a-InGaZnO4 cooled at a rate of 270 × 10¹² K/s, In atom (bonded to 5 O and 1 H; to 5 O without the defect; 2.06 Å from the defect) at interstitial H (charge -1; as H on metal; nearest metals Zn at 1.6 Å, In at 2.1 Å, Ga at 2.3 Å, Ga at 2.9 Å and Ga at 3.0 Å) by DFT (r2SCAN) (remark: not checked against measurements; a learned potential made the glass; usually not the lowest form at this charge; without the cell's charged background, about 0.2 eV higher per unit of positive charge; with the core hole its sign may differ) -> initial-state In 1s binding-energy shift (relative to its element's mean in the defect-free film) -0.08 eV, initial-state In 1s binding-energy shift (relative to the same atom without the defect) -0.23 eV
a-In–Ga–Zn–O with cation ratio In:Ga:Zn = 10:1:1, In atom (bonded to 6 O; 2.67 Å from the defect) at interstitial H (charge +1; as a hydroxyl; nearest metals In at 2.6 Å, In at 2.7 Å, In at 2.7 Å, Ga at 2.9 Å and In at 3.0 Å) by DFT (r2SCAN) (remark: not checked against measurements; a learned potential made the glass; without the cell's charged background, about 0.2 eV higher per unit of positive charge; with the core hole its sign may differ) -> initial-state In 1s binding-energy shift (relative to its element's mean in the defect-free film) -0.23 eV, initial-state In 1s binding-energy shift (relative to the same atom without the defect) 0.12 eV
In2O3 (amorphous), In atom (bonded to 5 O and 1 H; to 4 O without the defect; 2.04 Å from the defect) at interstitial H (charge -1; as H on metal; nearest metals In at 1.9 Å, In at 2.0 Å, In at 2.9 Å, In at 3.1 Å and In at 3.1 Å) by DFT (r2SCAN) (remark: not checked against measurements; a learned potential made the glass; usually not the lowest form at this charge; without the cell's charged background, about 0.2 eV higher per unit of positive charge; with the core hole its sign may differ) -> initial-state In 1s binding-energy shift (relative to its element's mean in the defect-free film) 0.22 eV, initial-state In 1s binding-energy shift (relative to the same atom without the defect) -0.14 eV
indium zinc oxide (amorphous, 2 In per 1 Zn), In atom (bonded to 6 O; 3.41 Å from the defect) at an O vacancy (charge +2; the missing O was bonded to 4 In; nearest metals In at 2.0 Å, In at 2.1 Å, In at 2.3 Å, In at 2.6 Å and In at 3.4 Å) by DFT (r2SCAN) (remark: not checked against measurements; a learned potential made the glass; without the cell's charged background, about 0.2 eV higher per unit of positive charge; with the core hole its sign may differ) -> initial-state In 1s binding-energy shift (relative to its element's mean in the defect-free film) 0.05 eV, initial-state In 1s binding-energy shift (relative to the same atom without the defect) 0.04 eV